BaCaOS (space group P6₃mc, hexagonal) by HSE06 (remark: without LO-TO splitting) => highest zone-center phonon frequency 550 cm⁻¹